First-principles data

We ran r²SCAN+rVV10 on the reaction SiMe3(NMe2) → C5H14NSi* + H* (by C-H scission; SiMe3(NMe2) = (dimethylamino)trimethylsilane) on H-terminated Ru(0001) with one H atom in every fcc hollow (cell footprint 1.01 nm²) (remark: a structure isn't fully relaxed; the saddle may be that of another motion) and found that its C–H separation at the saddle point for the bond that breaks is 2.31 Å, its lower bound on the imaginary frequency of the transition state is 66 1/cm and its ZPE contribution to the energy of the transition state measured from the separated reactants is -0.09 eV.
We ran r²SCAN+rVV10 on the reaction HfCp2Me2 → C12H15Hf* + H* (by C-H scission; HfCp2Me2 = bis(cyclopentadienyl)dimethylhafnium) on bare (110) face of tungsten (cell footprint 1.13 nm²) and found that its C–H separation at the saddle point for the bond that breaks is 1.50 Å and its lower bound on the imaginary frequency of the transition state is 1055 1/cm.